Crystal & Symmetry & Functional & Result \\
\hline
HgZnSi$_{2}$P$_{4}$ & I$\bar{4}$ & HSE06 & formation energy -0.26 eV/atom \\
Sc3Al & P63/mmc & r2SCAN & net spin moment 0.41 μ_B/atom \\